{"compound": "TaW3S4Se4", "space_group": "P3m1", "system": "neutral vacant sulfur site (VS) (site 3 of 4), 36-atom cell, from the pure elements", "method": "PBEsol", "remark": "doubtful: it includes the strain energy of another functional's geometry", "formation energy [eV]": 3.8}
{"compound": "PtCuAl4", "space_group": "I422", "system": "neutral antisite copper on the aluminum sublattice (CuAl), 24-atom cell, from the pure elements", "method": "SevenNet-0 (machine-learned potential)", "formation energy [eV]": 0.4}
{"compound": "delafossite YCuO2", "space_group": "R-3m", "method": "HSE06", "calculated band gap [eV]": 4.0, "measured": "YCuO2 (phase not stated): optical gap = 3.5 eV"}
{"compound": "BaSrZrTiO6", "space_group": "Pmmm", "method": "PBEsol", "hole mass (harmonic mean over directions) [m_e]": 1.235, "highest zone-centre vibration of the computed cell [cm⁻¹]": 778.4}
{"compound": "MgCuO2(100) surface", "space_group": "Pmn21", "system": "9.9 Å film", "method": "PBEsol", "net magnetic moment [μB per atom]": 0.2}
{"compound": "MnP-type palladium monosilicide", "space_group": "Pnma", "method": "revPBE", "density of states within about 0.2 eV of the Fermi level [states/eV per atom]": 0.238}
{"compound": "L12 HfRh3(111) surface", "system": "6.8 Å film", "method": "PBE", "surface energy [J/m²]": 2.1}
{"compound": "rock-salt zinc oxide(001) surface", "space_group": "Fm-3m", "system": "10.7 Å film", "method": "rSCAN", "remark": "doubtful: it includes the strain energy of another functional's geometry", "surface energy [J/m²]": 0.9}
{"compound": "NbCrGe(10-10) surface", "space_group": "P-62m", "system": "17.4 Å film", "method": "PBEsol", "remark": "doubtful", "mean distance to the nearest neighbour [Å]": 2.494, "distance between the film's outermost nuclei [Å]": 15.82, "shortest distance between two atoms [Å]": 2.358}
{"compound": "CoCu4", "space_group": "C2/m", "method": "MACE-MPA-0 (machine-learned potential)", "lowest optical phonon at the zone centre (negative if imaginary) [cm⁻¹]": 118.4}
{"compound": "nickel monosilicide(010) surface", "space_group": "Pmmn", "system": "8.2 Å film", "method": "vdW-DF2", "density of states within about 0.2 eV of the Fermi level [states/eV per atom]": 0.388}
{"compound": "ordered In0.5Al0.5P0.5Sb0.5(11-20) surface", "space_group": "R3m", "system": "4.3 Å film", "method": "HSE06@PBE", "calculated band gap [eV]": 2.3}